DFT results

CuSbS [Pnma]
functional: QSGW with the vertex
E_g (QSGW with vertex corrections): 0.64 eV
vertex-corrected QSGW direct band gap: 0.69 eV

TaTe4I [P-1]
functional: QSGW with the vertex
E_g (QSGW with vertex corrections): 0.73 eV
vertex-corrected QSGW direct band gap: 0.76 eV

BiAl2As [P-4m2]
functional: QSGW with the vertex
E_g (QSGW with vertex corrections): 1.10 eV
vertex-corrected QSGW direct band gap: 1.10 eV

ZnHgSeS [R3m]
functional: QSGW with the vertex
E_g (QSGW with vertex corrections): 1.10 eV
vertex-corrected QSGW direct band gap: 1.10 eV

monoclinic Ga2O3
functional: QSGW with the vertex
E_g (QSGW with vertex corrections): 5.75 eV
vertex-corrected QSGW direct band gap: 5.77 eV
experiment: band gap 4.87 eV (single crystal), smallest direct gap 4.9 eV (β, ARPES)